First-principles data

Compound; Symmetry; Theory; Remark; Electron band mass [m₀]
CaNa2Cl4; Cmmm, No. 65; GGA-PBEsol; -; 0.42
MgGeO3; R32; MS0; -; 0.32
BiLiRbCs; P21/m, No. 11; WC; -; 0.12
CsTl2InCl6; R3; LDA; -; 2.08
SnCdO3; P21/m, No. 11; LDA; -; 0.19
AgBa2LiSb2; P-6m2, No. 187; mBJ; -; 0.37
ReLi2Br6; R-3, No. 148; BEEF-vdW; "not the ground state; doubtful"; 2.09
Sc2RbF7; Cmmm, No. 65; r2SCAN+D3(BJ)-ATM; -; 2.49